DFT results

r²SCAN run on MoHfN2 (012) [Pnma] finished: work function = 3.22 eV